DFT results

compound & case & theory & remark & Hf 4f7/2 core-level shift with respect to the substrate line [eV] \\
\hline
HfO2 (amorphous, bare surface) & surface Hf atom (bonded to 5 O, and to O of the adsorbate; 1.8 Å below the adsorbate-free surface's top heavy atom) beside reacted acetylacetone (enol) (split into C5H7O2 (on Hf) and H (on O)), adsorbate coverage of 0.84 per nm² & HSE06 ΔSCF on r2SCAN+rVV10 geometries & its lab check passed, but had no case like this; one small patch, and a learned potential made the glass; other products may be lower; less sure for a transition metal in a compound & 0.34 \\